Simulation summary

| Formula | Space group | System | Functional | Remark | Result |
|---|---|---|---|---|---|
| tetragonal U<sub>2</sub>Pt<sub>2</sub>In | P4/mbm | - | rev-vdW-DF2+SOC | not the ground state | net magnetization 0.51 Bohr magnetons per atom |
| orthorhombic SrAg<sub>3</sub> | Pmmn | - | MACE-MPA-0 (machine-learned potential) | - | elastic-constant Debye temperature T<sub>D</sub> 167.6 K |
| trigonal AlSiO<sub>3</sub> | P-31m | [1-100] axis strained uniaxially by -2% | TASK | - | directional harmonic mean hole mass ⟨1/m<sub>h</sub>*⟩⁻¹ 0.886 m_e |
| MoSi2-type Ti2Pd | I4/mmm | +1.5% shear strain between [100] and [001] | r2SCAN | - | computed bandgap energy 0.00 eV |
| monoclinic C<sub>4</sub>O<sub>6</sub> | P2<sub>1</sub>/c | - | r2SCAN+D3(BJ) | - | conduction-band effective mass 0.75 m_e |
| CdI2-type SiS<sub>2</sub> | - | [0001], [11-20] shear strain component = +6.75% | r2SCAN | - | conduction-band effective mass 0.38 m_e |
| orthorhombic In<sub>3</sub>GaAl<sub>2</sub>As<sub>6</sub> | C222 | same cell size and shape as In<sub>3</sub>GaAl<sub>2</sub>Sb<sub>6</sub> | MS0 | - | computed bandgap energy 0.00 eV |
| monoclinic UZn2P2O10 | C2/m | - | PET-OMat-S (machine-learned potential) | without LO-TO splitting | highest Γ-point phonon frequency 1046 cm-1 |
| trigonal Ga<sub>6</sub>TeSe<sub>2</sub>S<sub>3</sub> | P3m1 | - | PET-OMat-S+D3(BJ) (machine-learned potential) | - | modulus of rigidity (Hill average) 18.90 GPa; Hill-averaged Young's modulus 47.24 GPa; c<sub>11</sub> 93.15 GPa; c<sub>12</sub> 22.63 GPa; c<sub>13</sub> 11.16 GPa; c<sub>33</sub> 37.52 GPa |
| orthorhombic Ag<sub>7</sub>Cu | Fmmm | - | HSE06 | - | volume 17.1 A^3/atom |
| orthorhombic CdZrO<sub>3</sub> | Pnma | - | PBEsol | - | conduction-band effective mass 0.35 m_e |
| Sr3Hg2P4 | C2/m | - | PET-MAD-S 1.6 (machine-learned potential) | - | lowest ω<sub>opt</sub>(Γ) (< 0 if imaginary) 48.59 cm-1 |